Calculated properties

crystal & case & method & remark & result \\
\hline
Si(110) with a monolayer of H (one on each outermost Si atom) & etch step I2(g) → I (on the site's neighbour I) + I (on the site's neighbour Si), with the surface's Si-Si (the named bond) parted (the first reaction of I2 near the Si-Si chain bond of (*Si)(*SiH)SiI2; once the site has reacted with 1 HI), 1.25 nm² cell & transition-state theory on RPBE//r2SCAN+rVV10 & r2SCAN+rVV10 missed its lab check on barriers; a barrierless path may exist; a lower path may exist; another bond may react more easily & log10 of the forward rate per vacant site (s⁻¹) from the gas at a reactant partial pressure of 1 Torr and 25 °C -21.6; log10 of the forward rate per vacant site (s⁻¹) from the gas at a reactant partial pressure of 1 Torr and 250 °C -11.3; log10 of the forward rate per vacant site (s⁻¹) from the gas at a reactant partial pressure of 1 Torr and 600 °C -5.7 \\
Ge(111) with a monolayer of H (one on each outermost Ge atom) & etch step (*Ge)GeH2F + HF(g) → *GeH + GeH2F2(g) (HF breaking the last Ge-Ge back bond), 1.25 nm² cell & transition-state theory on HSE06-D3(BJ)//r2SCAN+rVV10 with a ωB97M-V cluster correction & r2SCAN+rVV10 missed its lab check on barriers & log10 of the forward rate per vacant site (s⁻¹) from the gas at a reactant partial pressure of 1 Torr and 25 °C -23.3; log10 of the forward rate per vacant site (s⁻¹) from the gas at a reactant partial pressure of 1 Torr and 250 °C -12.2; log10 of the forward rate per vacant site (s⁻¹) from the gas at a reactant partial pressure of 1 Torr and 600 °C -6.1; base-10 logarithm of the first-order rate constant in s⁻¹ for reaction of the adsorbed reactant at 25 °C -19.4; base-10 logarithm of the first-order rate constant in s⁻¹ for reaction of the adsorbed reactant at 250 °C -5.9; base-10 logarithm of the first-order rate constant in s⁻¹ for reaction of the adsorbed reactant at 600 °C 1.2 \\
a-SiO2 with a surface fluorine concentration of 4.1 at./nm² & etch step (*O)SiF3 + ClF3(g) → *OClF2 + SiF4(g) (ClF3 breaking the last Si-O back bond; once the site has reacted with 2 HF), at the Si that starts bonded to F at 1.56, F at 1.57, F at 1.57 and O at 1.60 Å, whose 1.60 Å bond breaks, 1.45 nm² cell & transition-state theory on HSE06-D3(BJ)//r2SCAN+rVV10 with a CCSD(T) cluster correction & r2SCAN+rVV10 missed its lab check on barriers; a lower path may exist; one patch of a glass that a learned potential made; one site of one small amorphous model; the surface is metastable, as it has a lower form & log10 of the forward rate per vacant site (s⁻¹) from the gas at a reactant partial pressure of 1 Torr and 25 °C -19.4; log10 of the forward rate per vacant site (s⁻¹) from the gas at a reactant partial pressure of 1 Torr and 250 °C -11.3; log10 of the forward rate per vacant site (s⁻¹) from the gas at a reactant partial pressure of 1 Torr and 600 °C -6.8; base-10 logarithm of the first-order rate constant in s⁻¹ for reaction of the adsorbed reactant at 25 °C -13.2; base-10 logarithm of the first-order rate constant in s⁻¹ for reaction of the adsorbed reactant at 250 °C -3.1; base-10 logarithm of the first-order rate constant in s⁻¹ for reaction of the adsorbed reactant at 600 °C 2.3 \\
H-covered Ge(001)-2×1 & reaction GeH3SiH3(g) + H* → GeH3* + SiH4(g) (exchange with a surface group; the two bonds swap partners) at a surface Sn atom next to Ge, 2.56 nm² cell & transition-state theory on RPBE//r2SCAN+rVV10 & not checked against measurements & log10 of the rate in s⁻¹ per unoccupied site for gas-phase reactant at 1 Torr crossing the barrier at 300 °C -13.4; log10 of the rate in s⁻¹ per unoccupied site for gas-phase reactant at 1 Torr crossing the barrier at 400 °C -11.1; log10 of the rate in s⁻¹ per unoccupied site for gas-phase reactant at 1 Torr crossing the barrier at 500 °C -9.4 \\